| formula | case | method | remark | ΔG_ads (harmonic approximation, 200 °C, 10 Pa) [eV] | ΔG_ads (harmonic approximation, 300 °C, 10 Pa) [eV] | ΔG_ads (harmonic approximation, 400 °C, 10 Pa) [eV] |
|---|---|---|---|---|---|---|
| Al(iPr-amd)(C2H5)2 adsorbate on the Al-terminated (10-11) surface of Ni2Al3 | iPr-amd: N,N'-diisopropylacetamidinate | optB88-vdW//rev-vdW-DF2 | the same calculation in rev-vdW-DF2 missed its lab check on binding energies; some starts fell apart, so it may be short-lived | -0.12 | 0.26 | 0.64 |